Computed values

Sr2LaCu2GaO7 [Ima2, orthorhombic] | DFT-r2SCAN | calculated band-gap energy: 0.42 eV
CsSmZnTe3 [Cmcm] | r²SCAN+rVV10 (remark: 4f levels left out) | calculated band-gap energy: 1.64 eV